First-principles data

| Formula | Space group | Theory | Result |
|---|---|---|---|
| Sr2CoScPO3 | P4/nmm | r2SCAN | abs(CQ) for Sc 36.1 MHz; highest Sc NQR frequency 7.74 MHz |
| CuMg2InS4 | I-42m | r2SCAN | electric field gradient Vzz at S 7.48 ×10²¹ V/m²; S-site field-gradient asymmetry parameter 0.27; abs(CQ) for S 12.6 MHz; highest S NQR frequency 6.35 MHz |
| Ta3WSe8 | Cm | r2SCAN+rVV10 | C44 60.5 GPa; C55 15.2 GPa; C66 15.3 GPa; C15 1.3 GPa; C25 -8.4 GPa; C35 -18.1 GPa |
| Fr2GeAs2 | Ibam | r2SCAN+rVV10 | electric field gradient Vzz at Fr 15.5 ×10²¹ V/m²; Fr-site field-gradient asymmetry parameter 0.89; electric field gradient Vzz at Ge -0.96 ×10²¹ V/m²; Ge-site field-gradient asymmetry parameter 0.57; abs(CQ) for Ge 4.55 MHz; highest Ge NQR frequency 0.739 MHz |
| Sr6In2Ga | Fmmm | r2SCAN | absorption cross section per particle volume (C_abs/V) for a small sphere immersed in water, 400 to 700 nm 48 μm²/μm³; absorption cross section per particle volume (C_abs/V) for a small sphere immersed in water, 700 to 1350 nm 6.9 μm²/μm³ |
| Tl2ZrW3O12 | C2 | r2SCAN | electron effective mass at 19° from the normal to the ab plane 1.9 m₀; electron effective mass along the b axis 2.0 m₀; conduction-band effective mass at 19° from the a axis 37 m₀ |
| La2PdO2 | I4/mmm | HSE06 | calculated minimum direct band gap 0.46 eV; calculated electronic band gap Eg with SOC included 0.29 eV |
| NaCeMgCl6 | P-31c | r2SCAN+U | E_f -2.4 eV per atom |
| WRh4Ir2 | C2/m | r2SCAN | reflectance at a wavelength of 450 nm 70 %; reflectance at a wavelength of 550 nm 71 %; reflectance at a wavelength of 633 nm 75 %; reflectance at a wavelength of 650 nm 75 % |
| La2Ir4ZnAs3 | P-4m2 | r2SCAN | imaginary part of the dielectric constant due to interband transitions at 0.5 eV 33; imaginary part of the dielectric constant due to interband transitions at 0.75 eV 19; imaginary part of the dielectric constant due to interband transitions at 1 eV 25; imaginary part of the dielectric constant due to interband transitions at 1.25 eV 22; imaginary part of the dielectric constant due to interband transitions at 1.5 eV 18; imaginary part of the dielectric constant due to interband transitions at 2 eV 17 |
| RbK2AlSb2 | Ibam | r2SCAN+rVV10 shifted to the HSE06 gap | long-wavelength refractive index 2.62; clamped-ion dielectric permittivity ε(∞) 6.87; 589 nm refractive index 3.20; optical birefringence (λ → ∞) 0.153; refractive-index anisotropy at 589 nm 0.275; absorption threshold for vertical transitions at α = 1 μm⁻¹ 1.63 eV |
| CaCu2Ga2 | P4/nmm | r2SCAN | E_f -0.3 eV per atom |